Calculated properties

We ran HSE03 on an isolated sheet of Sb₂Se₂S (remark: doubtful) and found that its electron affinity is 4.38 eV.